Simulation summary

| Crystal | Case | Functional | Remark | Result |
|---|---|---|---|---|
| SiN:H (amorphous, H content 20 at.%, model Si44N62H26) | one H2 molecule, at one cell's bottleneck, in a ring of 8 Si and 8 N atoms, centred 1.86 Å from the nearest atom of the undisturbed glass, closest contact H to N 1.91 Å, at the transition state | r2SCAN+rVV10 | the glass is a bond-switching model | sum of the net Bader charges of the molecule's atoms -0.04 e; molecular bond length d 0.743 Å; Δr_max of the host atoms 0.41 Å; strain energy of the glass network 0.26 eV |
| neutral W atom interacting with a neutral Bi atom in vacuum | lowest electronic state found, relative to the separate atoms | scalar-relativistic r2SCAN | not checked against measurements | interaction energy at a separation of 1 Å 360.1 eV; interaction energy at a separation of 1.1 Å 232.5 eV |
| an adlayer of CO on Ni(111) | 0.85 nm² cell | optB88-vdW//rev-vdW-DF2 | not checked against measurements; lies above a mixture of thinner and denser layers in rev-vdW-DF2 | average adsorption energy per adsorbate at a coverage of 10.6 nm⁻² (negative if bound) -1.77 eV |
| m-HfO2 (111) slab in vacuum (P21/c, 5 cation layers) | in-plane lattice relaxed, with areas as cut, bare | r2SCAN+rVV10 | not checked against measurements | effective coordination number in cation layer 1 from the surface, averaged over both faces 5.6; effective coordination number in cation layer 2 from the surface, averaged over both faces 6.7; effective coordination number in cation layer 3 from the surface, averaged over both faces 6.7 |